Task: estimate the RPBE//rev-vdW-DF2 result for CH2OH on the Ir(211) surface at a hexafluoroacetylacetonate precoverage of 1.6 nm⁻² (1.82 nm² cell, hfac: hexafluoroacetylacetonate) (remark: the same calculation in rev-vdW-DF2 missed its lab check on clean surfaces).
Answer: formation energy (against CH4(g), H2O(g) and H2(g)) 0.68 eV